DFT results

compound  symmetry  functional  remark  result
C26H40O2  P-1  r2SCAN+rVV10  -  second-order elastic constant C<sub>44</sub> 6.7 GPa; second-order elastic constant C<sub>55</sub> 10.4 GPa; second-order elastic constant C<sub>66</sub> 10.3 GPa; second-order elastic constant C<sub>14</sub> -7.2 GPa; second-order elastic constant C<sub>15</sub> -14.3 GPa; second-order elastic constant C<sub>16</sub> 14.7 GPa
rhombohedral Co<sub>2</sub>Ti<sub>3</sub>P<sub>6</sub>TeO<sub>24</sub>  R3  r2SCAN+U  -  second-order elastic constant C<sub>15</sub> 3.2 GPa
Sr2NbVO6  I4/m  r2SCAN+U  -  second-order elastic constant C<sub>16</sub> -1.9 GPa
monoclinic Sc<sub>6</sub>PtAs<sub>2</sub>Se<sub>3</sub>  C2/m  r2SCAN meta-GGA  -  second-order elastic constant C<sub>46</sub> -9.2 GPa
rhombohedral SrPdCuGa  R3m  r2SCAN meta-GGA  -  second-order elastic constant C<sub>11</sub> 132 GPa; second-order elastic constant C<sub>12</sub> 62.1 GPa; second-order elastic constant C<sub>13</sub> 25.1 GPa; second-order elastic constant C<sub>33</sub> 90.1 GPa; second-order elastic constant C<sub>44</sub> 13.6 GPa; second-order elastic constant C<sub>14</sub> 0.5 GPa
monoclinic Zr<sub>2</sub>CuP  P2<sub>1</sub>/m  r2SCAN meta-GGA  -  second-order elastic constant C<sub>44</sub> 126 GPa; second-order elastic constant C<sub>55</sub> 85.8 GPa; second-order elastic constant C<sub>66</sub> 96.6 GPa; second-order elastic constant C<sub>15</sub> -7.4 GPa; second-order elastic constant C<sub>25</sub> 8.6 GPa; second-order elastic constant C<sub>35</sub> -13.7 GPa
tetragonal CsK<sub>2</sub>TcO<sub>4</sub>  I-42m  r2SCAN meta-GGA  -  second-order elastic constant C<sub>11</sub> 66.8 GPa; second-order elastic constant C<sub>12</sub> 22.0 GPa; second-order elastic constant C<sub>13</sub> 23.7 GPa; second-order elastic constant C<sub>33</sub> 35.9 GPa; second-order elastic constant C<sub>44</sub> 8.6 GPa; second-order elastic constant C<sub>66</sub> 0.8 GPa
orthorhombic Cu<sub>2</sub>Au<sub>6</sub>Al  Fmmm  r2SCAN meta-GGA  -  second-order elastic constant C<sub>11</sub> 182 GPa; second-order elastic constant C<sub>12</sub> 138 GPa; second-order elastic constant C<sub>13</sub> 127 GPa; second-order elastic constant C<sub>22</sub> 154 GPa; second-order elastic constant C<sub>23</sub> 144 GPa; second-order elastic constant C<sub>33</sub> 185 GPa
monoclinic Ti<sub>2</sub>VS<sub>4</sub>  C2/m  r2SCAN meta-GGA  -  second-order elastic constant C<sub>11</sub> 153 GPa; second-order elastic constant C<sub>12</sub> 41.7 GPa; second-order elastic constant C<sub>13</sub> 54.0 GPa; second-order elastic constant C<sub>22</sub> 163 GPa; second-order elastic constant C<sub>23</sub> 35.7 GPa; second-order elastic constant C<sub>33</sub> 152 GPa
monoclinic MgHgS<sub>2</sub>  Cm  r2SCAN meta-GGA  -  second-order elastic constant C<sub>46</sub> 6.3 GPa
monoclinic Rb<sub>3</sub>KAu<sub>2</sub>As<sub>2</sub>  Pm  r2SCAN+rVV10  -  second-order elastic constant C<sub>46</sub> 5.6 GPa
Ga8O5(BO4)(BO3)3  Cm  r2SCAN meta-GGA  -  second-order elastic constant C<sub>44</sub> 75.8 GPa; second-order elastic constant C<sub>55</sub> 75.8 GPa; second-order elastic constant C<sub>66</sub> 77.0 GPa; second-order elastic constant C<sub>15</sub> 0.4 GPa; second-order elastic constant C<sub>25</sub> 4.1 GPa; second-order elastic constant C<sub>35</sub> -0.1 GPa
orthorhombic Ti<sub>6</sub>Ir<sub>5</sub>Cu  Cmmm  r2SCAN meta-GGA  -  second-order elastic constant C<sub>11</sub> 313 GPa; second-order elastic constant C<sub>12</sub> 160 GPa; second-order elastic constant C<sub>13</sub> 195 GPa; second-order elastic constant C<sub>22</sub> 315 GPa; second-order elastic constant C<sub>23</sub> 198 GPa; second-order elastic constant C<sub>33</sub> 292 GPa
C₁₄H₈AgN₃O₃  P1̄  r2SCAN+rVV10  -  second-order elastic constant C<sub>11</sub> 24.1 GPa; second-order elastic constant C<sub>12</sub> 12.8 GPa; second-order elastic constant C<sub>13</sub> 7.2 GPa; second-order elastic constant C<sub>22</sub> 26.9 GPa; second-order elastic constant C<sub>23</sub> 8.6 GPa; second-order elastic constant C<sub>33</sub> 43.6 GPa
monoclinic Sc<sub>5</sub>O<sub>5</sub>N  C2/m  r2SCAN meta-GGA  -  second-order elastic constant C<sub>44</sub> 95.4 GPa; second-order elastic constant C<sub>55</sub> 125 GPa; second-order elastic constant C<sub>66</sub> 107 GPa; second-order elastic constant C<sub>15</sub> -13.0 GPa; second-order elastic constant C<sub>25</sub> 9.1 GPa; second-order elastic constant C<sub>35</sub> 19.9 GPa
tetragonal WPd<sub>6</sub>Au  P4/mmm  r2SCAN meta-GGA  -  second-order elastic constant C<sub>11</sub> 281 GPa; second-order elastic constant C<sub>12</sub> 164 GPa; second-order elastic constant C<sub>13</sub> 160 GPa; second-order elastic constant C<sub>33</sub> 268 GPa; second-order elastic constant C<sub>44</sub> 91.8 GPa; second-order elastic constant C<sub>66</sub> 104 GPa
PtAu2F8  P-1  r2SCAN+rVV10  -  second-order elastic constant C<sub>24</sub> 1.4 GPa; second-order elastic constant C<sub>25</sub> 0.9 GPa; second-order elastic constant C<sub>26</sub> 7.1 GPa; second-order elastic constant C<sub>34</sub> 4.7 GPa; second-order elastic constant C<sub>35</sub> 7.2 GPa; second-order elastic constant C<sub>36</sub> 7.1 GPa
monoclinic CsMnP<sub>4</sub>O<sub>12</sub>  P2<sub>1</sub>  r2SCAN+U  -  second-order elastic constant C<sub>46</sub> -8.0 GPa
tetragonal Cu<sub>2</sub>MnSiTe<sub>4</sub>  I-42m  r2SCAN+rVV10  -  second-order elastic constant C<sub>11</sub> 75.9 GPa; second-order elastic constant C<sub>12</sub> 48.9 GPa; second-order elastic constant C<sub>13</sub> 46.2 GPa; second-order elastic constant C<sub>33</sub> 74.3 GPa; second-order elastic constant C<sub>44</sub> 30.0 GPa; second-order elastic constant C<sub>66</sub> 31.5 GPa
monoclinic Ca<sub>3</sub>Si<sub>2</sub>N<sub>2</sub>  P2<sub>1</sub>/m  r2SCAN meta-GGA  -  second-order elastic constant C<sub>11</sub> 130 GPa; second-order elastic constant C<sub>12</sub> 27.8 GPa; second-order elastic constant C<sub>13</sub> 42.6 GPa; second-order elastic constant C<sub>22</sub> 138 GPa; second-order elastic constant C<sub>23</sub> 29.4 GPa; second-order elastic constant C<sub>33</sub> 144 GPa
MgZn2-type TmTc₂  -  r2SCAN meta-GGA  -  second-order elastic constant C<sub>11</sub> 211 GPa; second-order elastic constant C<sub>12</sub> 194 GPa; second-order elastic constant C<sub>13</sub> 150 GPa; second-order elastic constant C<sub>33</sub> 256 GPa; second-order elastic constant C<sub>44</sub> 13.1 GPa
tetragonal Ti<sub>4</sub>Mn  I4/m  r2SCAN meta-GGA  -  second-order elastic constant C<sub>16</sub> 26.7 GPa
Ca2Rh2Zn  Immm  r2SCAN meta-GGA  -  second-order elastic constant C<sub>44</sub> 22.5 GPa; second-order elastic constant C<sub>55</sub> 30.9 GPa; second-order elastic constant C<sub>66</sub> 42.2 GPa
CrB-type ThRu  -  r2SCAN meta-GGA  -  second-order elastic constant C<sub>44</sub> 46.4 GPa; second-order elastic constant C<sub>55</sub> 21.5 GPa; second-order elastic constant C<sub>66</sub> 21.1 GPa
monoclinic CaLaFeTaO<sub>6</sub>  Pc  r2SCAN+U  -  second-order elastic constant C<sub>44</sub> 80.7 GPa; second-order elastic constant C<sub>55</sub> 63.8 GPa; second-order elastic constant C<sub>66</sub> 51.9 GPa; second-order elastic constant C<sub>15</sub> 17.4 GPa; second-order elastic constant C<sub>25</sub> -1.6 GPa; second-order elastic constant C<sub>35</sub> 1.6 GPa
cubic SrCaMgAg  F-43m  r2SCAN meta-GGA  -  second-order elastic constant C<sub>11</sub> 38.2 GPa; second-order elastic constant C<sub>12</sub> 21.3 GPa; second-order elastic constant C<sub>44</sub> 11.0 GPa
rhombohedral NiZr<sub>3</sub>S<sub>6</sub>  R-3  r2SCAN meta-GGA  -  second-order elastic constant C<sub>11</sub> 152 GPa; second-order elastic constant C<sub>12</sub> 38.8 GPa; second-order elastic constant C<sub>13</sub> 34.7 GPa; second-order elastic constant C<sub>33</sub> 109 GPa; second-order elastic constant C<sub>44</sub> 27.4 GPa; second-order elastic constant C<sub>14</sub> 0.3 GPa
Mg2CrRh5B2  P4/mbm  r2SCAN meta-GGA  -  second-order elastic constant C<sub>11</sub> 279 GPa; second-order elastic constant C<sub>12</sub> 142 GPa; second-order elastic constant C<sub>13</sub> 113 GPa; second-order elastic constant C<sub>33</sub> 379 GPa; second-order elastic constant C<sub>44</sub> 94.5 GPa; second-order elastic constant C<sub>66</sub> 84.5 GPa
La17Al4Ge9N33  F-43m  r2SCAN meta-GGA  -  second-order elastic constant C<sub>11</sub> 213 GPa; second-order elastic constant C<sub>12</sub> 97.8 GPa; second-order elastic constant C<sub>44</sub> 57.9 GPa
tetragonal In<sub>3</sub>Ga  P4/mmm  r2SCAN meta-GGA  -  second-order elastic constant C<sub>11</sub> 58.5 GPa; second-order elastic constant C<sub>12</sub> 33.9 GPa; second-order elastic constant C<sub>13</sub> 43.8 GPa; second-order elastic constant C<sub>33</sub> 42.7 GPa; second-order elastic constant C<sub>44</sub> 1.6 GPa; second-order elastic constant C<sub>66</sub> 4.1 GPa
orthorhombic CaAu<sub>5</sub>Ge<sub>2</sub>  Immm  r2SCAN meta-GGA  elastically unstable  second-order elastic constant C<sub>44</sub> -14.5 GPa; second-order elastic constant C<sub>55</sub> -5.1 GPa; second-order elastic constant C<sub>66</sub> 15.5 GPa
trigonal Rb<sub>3</sub>NaMo<sub>2</sub>O<sub>8</sub>  P-3m1  r2SCAN meta-GGA  -  second-order elastic constant C<sub>11</sub> 51.8 GPa; second-order elastic constant C<sub>12</sub> 19.3 GPa; second-order elastic constant C<sub>13</sub> 10.3 GPa; second-order elastic constant C<sub>33</sub> 83.1 GPa; second-order elastic constant C<sub>44</sub> 11.8 GPa; second-order elastic constant C<sub>14</sub> 0.9 GPa